Simulation summary

* the aqueous cleavage of the Ga-O bond of Ga(OH)2(H2O)-OIn(OH)2(H2O) (a cluster model of an oxide of In, Ga, Zn or Sn, such as IGZO or ITO) by H2O2 (keeping its O-O bond), 3 further explicit waters, etchant at 1 mol/L, a path on which the metal first binds the new group: PBE0-D3(BJ)/SMD//B3LYP-D4 (remark: this method missed its lab check; includes the metal's uptake of water; the metal may hold too few waters; forms with a further bridge, which can be much lower, were left out) ΔG_RC relative to isolated reactants (T = 25 °C) -41.5 kJ/mol, activation free energy ΔG‡ from the isolated reactants to TS1 at 25 °C (H transfer with formation of the Ga-O bond) -20.3 kJ/mol, ΔG(INT) relative to isolated reactants (bond unbroken, new metal-bound group other than H₂O, T = 25 °C) -34.8 kJ/mol, free energy of the second transition state (Ga–O bond breaking) relative to the isolated reactants at 25 °C 4.7 kJ/mol
* the aqueous cleavage of the Si-O bond of SiF3-OSi(OH)3 (a cluster model of SiO2) by H3PO4, no further explicit waters, etchant at 1 mol/L, associative path: PBE0-D3(BJ)/SMD//B3LYP-D4 (remark: this method missed its lab check) ΔG_RC relative to isolated reactants (T = 25 °C) 7.7 kJ/mol, free energy of the Si–O bond-forming transition state TS1 relative to the isolated reactants at 25 °C 18.9 kJ/mol, free-energy difference at 25 °C (first intermediate, an adduct, minus separated reactants) 10.7 kJ/mol, ΔG(IM2) relative to isolated reactants (adduct, T = 25 °C) 47.7 kJ/mol, Gibbs free energy of TS3 (Si-O bond cleavage) relative to the separated reactants at 25 °C 57.9 kJ/mol, Gibbs free energy change from the separated reactants to the product complex at 25 °C 31.8 kJ/mol
* Si-Si bond oxidation step in aqueous H2SO5 for SiH2-Si on a (100)-like edge of a ten-atom cage cluster cut from bulk Si and terminated with H, 3 extra explicit H2O, preassociated etchant at 1 mol/L, concerted oxidation: ωB97M-V/SMD//B3LYP-D4 (remark: this method missed its lab check) ΔG_RC relative to isolated reactants (T = 25 °C) 31.9 kJ/mol, Gibbs energy of the transition state relative to the separated reactants (2 Si-O bonds form, Si-Si breaks, O-O breaks and 2 H transfers, 25 °C) 142.8 kJ/mol, Gibbs free energy change from the separated reactants to the product complex at 25 °C -443.4 kJ/mol
* Si nitride Si-N scission by HF (SiF3-NHSiH3 cluster, aqueous phase), 1 explicit waters beyond the reactants, c(etchant) = 1 mol/L, associative: ωB97M-V/C-PCM//B3LYP-D4 (remark: this method missed its lab check) ΔG_RC relative to isolated reactants (T = 25 °C) 29.1 kJ/mol, activation free energy ΔG‡ from the isolated reactants to TS1 at 25 °C (H transfer with formation of the Si-F bond) 38.7 kJ/mol, free-energy difference at 25 °C (first intermediate, an adduct, minus separated reactants) 44.8 kJ/mol, TS2 free energy referenced to the free reactants (H-transfer step, T = 25 °C) 64.5 kJ/mol, ΔG(IM2) relative to isolated reactants (adduct, T = 25 °C) -27.1 kJ/mol, ΔG‡ for Si-O bond formation via TS3 measured from the separated reactants at 25 °C -18.7 kJ/mol